Computed values

[ωB97M-V//ωB97X-D3(BJ)] the gas-phase dissociative electron attachment e⁻ + GeMe3(NiPr2) → GeMe3 + NiPr2⁻ (remark: not checked against measurements): thermochemical threshold energy at 0 K = 2.40 eV
[HSE06 on r2SCAN geometries] amorphous 3:2:1 indium-gallium-zinc oxide, Ga atom (bonded to 5 O; 2.40 Å from the defect) at interstitial H (charge +1; as a hydroxyl; nearest metals Ga at 2.4 Å, Zn at 2.4 Å, Zn at 2.6 Å, In at 2.6 Å and In at 2.7 Å) (remark: such values missed their lab check; a learned potential made the glass): quadrupole coupling C_Q of ⁷¹Ga = 22.5 MHz
[PBEsol] pristine InAs(110), band of the umbrella of CH3 bonded to Si (3 modes per cell) at the reacting site after the step SiMe3(NMe2) → SiMe3* + NMe2*, 1.6 nm² cell (remark: not checked against measurements; the product may have lower forms; rough, from few k-points): infrared intensity (per cell, summed over both in-plane directions) = 110 km/mol
[binary-encounter-Bethe (BEB) theory on G0W0 levels//ωB97X-D3(BJ)] gaseous AlH(OSiMe3), name: hydrido(trimethylsiloxo)aluminium (remark: not checked against measurements): total electron-impact ionization cross section at 50 eV = 17.6 Å², total electron-impact ionization cross section at 70 eV = 18.2 Å², total electron-impact ionization cross section at 100 eV = 17.4 Å², total electron-impact ionization cross section at 200 eV = 13.5 Å², total electron-impact ionization cross section at 500 eV = 7.75 Å², total electron-impact ionization cross section at 1000 eV = 4.65 Å²